First-principles data

the aqueous conversion of [Cu(C3H2O4)(H2O)3] (square pyramidal, doublet, ligand bound by 2 carboxyl O) to [Cu(C3H2O4)(H2O)4] (octahedral, doublet, ligand bound by 2 carboxyl O), balanced by liquid water; ligand, in any protonation state: malonate
functional: r2SCAN-D4/SMD//B3LYP-D4 with no outer waters
remark: not checked against measurements
standard Gibbs energy change at 25 °C: 3.5 kJ/mol

the gas-phase ion-pair formation e⁻ + SiBr(OMe) → Si(OMe)⁺ + Br⁻ + e⁻
functional: r2SCAN-D4//ωB97X-D3(BJ)
remark: not checked against measurements
thermochemical threshold energy at 0 K: 7.02 eV

gas-phase reaction MoCl3(OiPr)2 → MoCl3(OiPr) + OiPr
functional: ωB97M(2)//PBE0-D3(BJ)
remark: not checked against measurements
bond dissociation enthalpy at 298 K: 287.5 kJ/mol

wurtzite AlN, N_Al, ground-state configuration in each charge state
functional: DFT-HSE06
remark: not checked against measurements
relaxation volume (charge 0): -6.1 Å³
slope of the formation energy with tensile biaxial strain in the (001) plane (charge 0): 61 meV/%
slope of the formation energy with tensile strain under uniaxial stress along [100] (charge 0, minimum over orientations): -27 meV/%
slope of the formation energy with tensile strain under uniaxial stress along [100] (charge 0, maximum over orientations): 119 meV/%

β-Si3N4 (space group P63/m), vacancy of N next to interstitial H, charge +2, on the N site with 3 Si at 1.73 Å
functional: DFT-r2SCAN
Bader charge of Si (mean over 2 atoms 1.8 Å from the defect's centre): 2.95 e
Bader charge of Si (one atom 2.5 Å from the defect's centre): 2.96 e
Bader charge of N (one atom 2.7 Å from the defect's centre): -2.30 e
Bader charge of N (mean over 7 atoms 2.8 Å from the defect's centre): -2.30 e
Bader charge of N (mean over 3 atoms 3.0 Å from the defect's centre): -2.30 e
Bader charge of Si (one atom 3.3 Å from the defect's centre): 3.09 e

wurtzite AlN containing 16.7 at.% scandium relative to total cations, zero stress, single Al40Sc8N48 SQS, homogeneous polarization switching via the nonpolar h-BN-like phase
functional: r2SCAN+rVV10
remark: this method missed its lab check; real films switch at far lower fields
intrinsic coercive field from the path's steepest slope (forward): 21.2 MV/cm
intrinsic coercive field from the path's steepest slope (backward): 21.3 MV/cm

gas-phase ligand exchange between Ni(CH2CHCH2)Cp and AlH3 to form NiHCp and AlH2(CH2CHCH2)
functional: ωB97X-D3(BJ)
remark: spin-contaminated
transition-state entropy at 298 K and 1 bar (relative to the separated reactants, singlet path, step 1 of 2): -147.0 J/(mol K)
zero-point contribution to the transition-state enthalpy (relative to the separated reactants, singlet path, step 1 of 2): 5.1 kJ/mol

reaction Rh(EtCp)(CO)2(g) + 41/2 H2O2(g) → Rh(s) + 9 CO2(g) + 25 H2O(g)
functional: CCSD(T) with measured sublimation enthalpies
reaction enthalpy at 298 K: -68.40 eV

gas-phase dissociative electron attachment e⁻ + SiMe(OH)3 → SiMe(OH)2 + OH⁻
functional: PBE0-D3(BJ)//ωB97X-D3(BJ)
remark: not checked against measurements
thermochemical threshold energy at 0 K: 3.99 eV

an adlayer of chd on Ir(111), 1.03 nm² cell, chd: 1,3-cyclohexadiene
functional: rev-vdW-DF2
remark: at best metastable in rev-vdW-DF2; a forced packing, past saturation
work function (3.9 per nm²): 3.68 eV
mean Bader charge per adsorbate (3.9 per nm²): -0.23 e

amorphous Ga2O3 (a-Ga2O3), Ga atom (bonded to 4 O; to 5 O without the defect; 2.54 Å from the defect) at an O vacancy holding one H (charge +1; as H on metal; the missing O was bonded to 3 Ga; nearest metals Ga at 1.7 Å, Ga at 1.9 Å, Ga at 2.5 Å, Ga at 3.1 Å and Ga at 3.5 Å)
functional: LAK on r2SCAN geometries
remark: such values missed their lab check; a learned potential made the glass
quadrupole coupling C_Q of ⁷¹Ga: 46.4 MHz

amorphous In-Ga-Zn oxide (In:Ga:Zn = 1:3:2), O atom (neighbours Ga at 1.82 Å (which has 4 O), Zn at 1.94 Å (4 O), Zn at 1.98 Å (4 O); 2.89 Å from the defect) at an O vacancy (charge +2; the missing O was bonded to 3 Ga; nearest metals Ga at 2.3 Å, Ga at 2.6 Å, Ga at 2.8 Å, Ga at 2.8 Å and Zn at 2.9 Å)
functional: HSE06 ΔSCF on r2SCAN geometries
remark: not checked against measurements; a learned potential made the glass; without the cell's charged background, about 0.2 eV higher per unit of positive charge
core-level O 1s binding-energy shift (relative to its element's mean in the defect-free film): 0.14 eV

atomic H adsorbed on GaN(0001), with three Cl for every four top Ga atoms, coverage 0.95 per nm²
functional: r2SCAN+rVV10
remark: the slab has an unscreened polarization field; a bond of the surface opens
shortest bond from adsorbate H to surface N: 1.03 Å

monoclinic ZrO2 (space group P21/c), Ge on Zr's site next to interstitial F, in its lowest form at each charge
functional: DFT-HSE06
remark: not checked against measurements
change in formation energy at a hydrostatic volume change of -1.5% (charge -1, Fermi level at the valence band top): -48 meV
change in formation energy at a hydrostatic volume change of +1.5% (charge -1, Fermi level at the valence band top): 52 meV
change in formation energy at -2% biaxial strain in the (001) plane (charge -1, Fermi level at the valence band top): -255 meV
change in formation energy at +2% biaxial strain in the (001) plane (charge -1, Fermi level at the valence band top): 222 meV
change in formation energy at -1% strain under uniaxial stress along [100] (charge -1, Fermi level at the valence band top): -99 meV
change in formation energy at +1% strain under uniaxial stress along [100] (charge -1, Fermi level at the valence band top): 105 meV

gas-phase reaction e + SbOF3 → SbOF2 + F⁺ + 2e
functional: ωB97M-V//ωB97X-D3(BJ)
remark: not checked against measurements; unsure, as CCSD(T) disagrees
thermochemical threshold energy at 0 K: 20.97 eV

zinc-blende Ge0.5Si0.5 (space group F-43m, cubic), Br_Ge
functional: G0W0@r2SCAN + r2SCAN relaxation energies
remark: a lower state may be missing; not converged with the cell's size; not checked against measurements
transition level above valence band (+1/0): 0.79 eV

solid Zr(C8H11)2Cl2 (C8H11 has SMILES Cc1c[c-](C)cc1C), molecular crystal, space group C2/c, 2 formula units per primitive cell
functional: rev-vdW-DF2
density: 1.620 g/cm³
lattice constant along the unique axis: 6.636 Å

XeF2 adsorbed on Si(111), with one H on each top Si atom, coverage 0.87 per nm², reacted: split into Xe (unbound), F (on Si) and HF (with H from the surface, unbound), 2 Xe-F bonds opened
functional: ωB97M-V//r2SCAN+rVV10
remark: not checked against measurements; other products may be lower
reactive adsorption energy from the gas (negative if exothermic): -5.97 eV

hydroxylated hexagonal La2O3(0001), with 10.0 OH per nm², etch step *La + *OH + HBr(g) → *La-Br + H2O(g) (HBr turning OH into H2O), 1.20 nm² surface cell
functional: ωB97M-V//r2SCAN+rVV10
remark: not checked against measurements; a higher saddle may lie on the way; a lower path may exist; the saddle covers only a later part of the step; the saddle covers only part of the step; the saddle may be that of another motion; the surface has many forms, and lower ones may exist; the surface is metastable, as it has a lower form
reverse barrier (from the adsorbed products): 0.21 eV

gaseous ZnHCl⁺, doublet, cation of: chlorohydridozinc
functional: ωB97X-D3(BJ)
Hirshfeld charge on the Zn atom: 0.67 e
Hirshfeld charge on the H atom: -0.03 e
Hirshfeld charge on the Cl atom: 0.37 e
Hirshfeld spin population on the Zn atom: 0.03
Hirshfeld spin population on the H atom: 0.00
Hirshfeld spin population on the Cl atom: 0.98

gaseous Sn(Me-amd)2, Me-amd: N,N'-dimethylacetamidinato
functional: PBE0-D3(BJ)
dipole moment: 2.55 D
HOMO energy: -5.51 eV
calculated HOMO-LUMO gap: 5.20 eV
zero-point energy: 685.3 kJ/mol
standard entropy at 298 K: 592 J/(mol K)
harmonic wavenumber of the strongest infrared band: 1623 cm-1

CNH2* on Al/Ni-terminated NiAl(110)
functional: optB88-vdW//rev-vdW-DF2
remark: the same calculation in rev-vdW-DF2 missed its lab check
formation energy (against CH4(g), NH3(g) and H2(g)): 1.91 eV

perovskite-type SrTiO3 co-doped on the Sr sublattice with 1 Bi and 1 Na per 4 formula units, cell relaxed to zero stress, most favorable configuration found, in space group Pm, pseudocubic coordinate system with a ≤ b ≤ c
functional: DFT (LDA)
remark: not checked against measurements
lattice constant a: 3.833 Å
lattice constant b: 3.844 Å
lattice constant c: 3.869 Å
volume per formula unit: 57.01 Å³
mean bond angle at the anions that join octahedra: 162.3 degrees
largest deviation of a cell angle from 90°: 0.4 degrees

bare (110) face of tungsten, reaction WOCl4 → WOCl3* + Cl* at a full inhibitor layer of butanethiol (bound by BuSH → C4H9* + S* + ½ H2; 2.7 per nm²), less one molecule per cell,, 1.48 nm² supercell
functional: r2SCAN+rVV10
remark: not checked against measurements; an unconfirmed saddle
transition-state energy (relative to the separated reactants): -3.90 eV
activation barrier (from the adsorbed state): 0.06 eV